diamond cubic Si in Fd-3m, Au on Si's site next to C on Si's site, charge 0, Cs but nearly C3v symmetry, local vibrational mode: the highest of 2
functional: r²SCAN
mode kinetic energy fraction on the defect C: 0.79
largest single-atom fractional contribution to the mode kinetic energy among the 3 Si neighbors 1.94 Å away from the C of the defect: 0.13
fraction of the mode's kinetic energy on a Si atom 1.94 Å from the defect's C atom (2nd largest fraction among 3 such atoms): 0.04
mode KE fraction on one Si at 1.94 Å from defect C (3rd highest of 3 values): 0.03
angle between ⟨111⟩ and the displacement of the defect C atom: 20 deg

4H-silicon carbide, P–C defect pair (P_{Si}–C_{i}), 4H polytype, charge 0, Cs symmetry, local vibrational mode: the 2nd highest of 4, shared by the defect's C and P
functional: r²SCAN
remark: may lie within the host's longitudinal optical band
mode kinetic energy fraction on the defect C: 0.42
fraction of the mode's kinetic energy on one C atom 1.40 Å from the defect C atom: 0.30
mode kinetic energy fraction on the defect P: 0.14
fractional contribution of a nearby carbon atom to the kinetic energy of the mode (greater of 2 such contributions): 0.03
modal KE fraction (nearby C, lower value of 2): 0.02
polar angle θ of the displacement relative to c (defect C): 60 deg